Task: estimate the WC result for a 2D form of Ge2SbScSe5 (under an in-plane biaxial strain of -2%) (remark: doubtful).
Answer: electron affinity 4.11 eV

Task: estimate the PBE result for Ga2AlPAs2 (P3m1, no. 156) (+1.2% uniaxial deformation along [0001]) (remark: doubtful).
Answer: ⟨ε_∞⟩ 11.64

Q: What does PBEsol give for HfWCo (Fmmm, no. 69) (+1.5% equibiaxial strain in (100)) (remark: doubtful)?
A: The strain energy E_s is 8.026 meV per atom.

Q: What does PBEsol give for WS3 (Cmce, no. 64)?
A: The volume is 24.5 Å^3/atom.

Q: What does r2SCAN give for ZrTaSi2 (Pmm2, no. 25) (under 2.5 GPa)?
A: The DOS within ~0.4 eV of E_F is 0.433 states/eV per atom.

Q: What does PBEsol give for ordered Mg0.5Cd0.5S (P3m1, no. 156) (same cell size and shape as MgCdSe2)?
A: The total (electronic + ionic) dielectric constant is 9.9.

Q: What does PBE give for C15 CaPd2 (Fd-3m, no. 227) (under 6 GPa)?
A: The wavenumber of the lowest-lying optical phonon at the Brillouin zone centre (negative if imaginary) is 65.11 cm^-1.

Q: What does PET-OMat-S (machine-learned potential) give for ScTlSe2 (R-3m, no. 166) (-3.6% uniaxial deformation along [0001])?
A: The strain energy E_s is 7.002 meV per atom and the stress along the uniaxial loading direction (positive for tension) is -2.300 GPa.

Q: What does GFN1-xTB (tight binding) give for SnSi5 (Amm2, no. 38)?
A: The K_0 is 79 GPa.

Q: What does PBE give for Ni3Zn2Ga (P4/mmm, no. 123)?
A: The DOS within ~0.2 eV of E_F is 0.519 states/eV per atom.

Task: estimate the optB88-vdW result for Ti2Pt3Se10 (P-3m1, no. 164) (-2.4% equibiaxial strain in (0001)).
Answer: DOS within ~0.4 eV of E_F 0.285 states/eV per atom

Task: estimate the LAK result for ordered CoGa0.5Al0.5 (P4/mmm, no. 123) (+2% equibiaxial strain in (110)).
Answer: volume 12.1 Å^3/atom

Task: estimate the LDA result for Sc6Se2Te7 (C2/m, no. 12).
Answer: hole conductivity effective mass (directional harmonic mean) 0.246 m_e

Task: estimate the r2SCAN result for MoAl2 (Cmmm, no. 65).
Answer: DOS within ~0.2 eV of E_F 0.675 states/eV per atom

Q: What does r2SCAN give for Ruddlesden-Popper Sr2ZrO4 (I4/mmm, no. 139)?
A: The volume is 15.5 Å^3/atom.

Q: What does LDA give for HfVO4 (R-3m, no. 166)?
A: The DOS within ~0.2 eV of E_F is 0.501 states/eV per atom, the near-E_F spin polarization is 100 % and the largest local magnetic moment (spin contribution) is 0.961 Bohr magnetons.

Task: estimate the PET-OMAD-S (machine-learned potential) result for ZnZr2NiIn (Cmmm, no. 65) (under 10 GPa).
Answer: volume 16.4 Å^3/atom

Task: estimate the LDA result for Ta2O5 (Pbam, no. 55).
Answer: enthalpy of formation -3.05 eV per atom
In the lab, Ta2O5 (phase not stated) shows a formation enthalpy of -2031.8 kJ/mol.

Task: estimate the LDA result for Na2O (Pnma, no. 62) (+3% [100] uniaxial strain, lateral dimensions fixed) (remark: doubtful: it includes the strain energy of another functional's geometry).
Answer: strain energy E_s 15.45 meV per atom

Task: estimate the LDA result for Cs3Tl2Cl5 (P4/mmm).
Answer: electron effective mass m* 0.41 m_e

Q: What does MACE-MPA-0 (machine-learned potential) give for HfZr3S8 (P4/mmm)?
A: The K_0 is 103 GPa.

Task: estimate the HSE06@PBE result for ordered In0.25Ga0.75S (P3m1, no. 156) (+2% equibiaxial strain in (0001)).
Answer: computed smallest valence-to-conduction band gap at the same k-point 1.744 eV

Task: estimate the PBE result for NbSi4C5 (P3m1, no. 156).
Answer: density ρ 3.904 g/cc, average nearest-neighbour interatomic distance 1.923 Å, lattice parameter along the a axis 3.140 Å, c-axis length 13.22 Å and mean distance between the niobium site and the 4 closest atoms 2.079 Å

Task: estimate the PET-OMat-S (machine-learned potential) result for ScGa2PO7 (Cm, no. 8) (+1.5% uniaxial deformation along [010]).
Answer: volume 12.3 Å^3/atom